amorphous In-Ga-Zn oxide (In:Ga:Zn = 1:4:1), O atom (bonded to 2 Ga and 1 Zn at 1.87 to 2.00 Å), defect-free, quenched sample 4 by r²SCAN with semicore states (remark: such values missed their lab check; a learned potential made the glass) → quadrupole coupling C_Q of ¹⁷O 5.19 MHz
polar Pca2₁ Hf0.5Zr0.5O2 containing Sc on 12.5% of cation sites together with compensating O-site vacancies on 3.12% of O sites, film constrained in plane to the (111) net of the polar phase, biaxially strained by +2%, own lowest-energy orientation, alloy modeled by one Hf14Zr14Sc4O62 SQS by HSE06 on r²SCAN+rVV10 geometries (remark: not checked against measurements; the polar phase is strongly distorted; the best-oriented polar phase is strongly distorted) → energy relative to the polar Pca21 film 0.0 meV per formula unit
layered hexagonal Al0.75Sc0.25N, held flat, with Hf substituted on 6.25% of cation sites and 2.08% of cation sites left vacant for charge compensation, in-plane lattice fixed to that of wurtzite (0001) at 0% biaxial strain, one Al32Sc12Hf3N48 special quasirandom structure by LDA (remark: not checked against measurements) → energy relative to the wurtzite film 151.8 meV per formula unit
cubic hafnium carbide (HfC) [Fm-3m, no. 225], (111)[11-2] shear loading, all other σij = 0 by r2SCAN (remark: past the first instability in r2SCAN) → shortest Hf-C distance (among the unstrained crystal's neighbours, at the highest stress) 2.05 Å, longest Hf-C distance (among the unstrained crystal's neighbours, at the highest stress) 2.69 Å
reaction Cu(acac)2* → Cu(CH3C(O)CHC(CH2)O)(acac)* + H* on Al-terminated θ-CuAl2(001) precovered with 1.6 CH3CH(CH2)CH3 per nm², 1.83 nm² cell, acac: acetylacetonate by RPBE//rev-vdW-DF2 (remark: the surface itself rearranges; counts from the reactant's rearranged layer) → energy of the transition state relative to the gas-phase reactant -0.88 eV
gaseous AuMe(PF3), name: methyl(trifluorophosphine)gold by G0W0@ωB97X-D3(BJ)//ωB97X-D3(BJ) (remark: not checked against measurements) → binding energy of occupied level 1 (counted from the highest, with levels of like energy grouped) 9.4 eV, binding energy of occupied level 2 (counted from the highest, with levels of like energy grouped) 11.1 eV, binding energy of occupied level 3 (counted from the highest, with levels of like energy grouped) 11.5 eV, binding energy of occupied level 4 (counted from the highest, with levels of like energy grouped) 13.7 eV, binding energy of occupied level 5 (counted from the highest, with levels of like energy grouped) 15.4 eV, binding energy of occupied level 6 (counted from the highest, with levels of like energy grouped) 16.7 eV
solid Ru(C20H28) (C20H28 has SMILES CC(C)(C)C([c-]1cccc1)C([c-]1cccc1)C(C)(C)C), molecular crystal, space group P21212, 2 formula units per primitive cell, an ordered model of a disordered crystal by PBE0-D4//rev-vdW-DF2 (remark: the same calculation in rev-vdW-DF2 missed its lab check on differences between like compounds) → static sublimation energy (no vibrations) 100.8 kJ/mol, sublimation enthalpy at 298 K 96.5 kJ/mol, D4 dispersion part of the static sublimation energy 117.1 kJ/mol
clean InP(110) slab, N atom (bonded to 2 C and Hf, and to In of the surface) of intact adsorbed HfCp(NMe2)3, θ = 0.68 nm⁻² by PBEsol ΔSCF on r²SCAN+rVV10 geometries (remark: not checked against measurements) → core-level N 1s binding-energy shift (relative to N bonded to 2 C and Hf in gaseous HfCp(NMe2)3, a mean over 3 such atoms) 0.36 eV
cubic gallium aluminum phosphide (Ga3AlP4) [P-43m, no. 215], Rh_Al, ordered alloy by r²SCAN with HSE06 band edges (remark: a lower state may be missing) → zero phonon line (electron capture at charge +1) 1.28 eV, relaxation energy (electron capture at charge +1) 0.24 eV, mean phonon energy (electron capture at charge +1) 27 meV, lower bound on the Huang Rhys factor (electron capture at charge +1) 8.9, classical barrier to nonradiative capture (electron capture at charge +1) 1.10 eV, emission width at 300 K (electron capture at charge +1) 0.28 eV
substitutional H at a site 1.9 Å below the Pd(100) surface, H off-centre in the vacancy, vacancy formation energy included by BEEF-vdW on rescaled rev-vdW-DF2 geometries (remark: the same calculation in rev-vdW-DF2 missed its lab check on pure metals) → substitution energy (H taken from gaseous ½ H2, Pd returned to solid Pd) 0.75 eV, segregation energy (from the like site 3.9 Å deep, negative if this site is favored) -0.28 eV
oxidation of the Si-Si bond in the silicon cluster model SiH(SiH3)F-SiH3 by aqueous H2O2/HF, 1 mol dm⁻³ preassociated etchant, 3 further water molecules treated explicitly, oxidation in more than one elementary step by ωB97M-V/C-PCM//B3LYP-D4 (remark: this method missed its lab check) → Gibbs energy barrier at 25 °C (largest rise from the reactants or any minimum reached first) 91.2 kJ/mol, log10 of the Eyring rate per bond in s⁻¹ (25 °C, 1 mol/L of preassociated etchant) -3.2
(100)-oriented aluminum with 9.4 × 10¹⁴ fluorine atoms/cm² added to its bare surface, recoil ejection of AlF from the surface, outward normal recoil of the entire AlF group, E = 10.63 eV (4 Al-F bonds to the substrate, Al depth 2.09 Å from the topmost atom), 1.27 nm² lateral cell, 0 K, 1 trajectory, ejected fragment = kicked atoms + ligands carried along − any that split off by r²SCAN molecular dynamics (remark: may be off, as the trajectory didn't conserve energy well) → magnetic moment within the departing fragment's atomic spheres (at 93.62 fs) 0.27 μB, magnetic moment within the departing fragment's atomic spheres (at 117.09 fs) 0.31 μB, magnetic moment within the departing fragment's atomic spheres (at 146.97 fs) 0.30 μB, magnetic moment within the departing fragment's atomic spheres (at 177.29 fs) 0.26 μB, magnetic moment within the departing fragment's atomic spheres (at 209.41 fs) 0.28 μB, magnetic moment within the departing fragment's atomic spheres (at 268.2 fs) 0.28 μB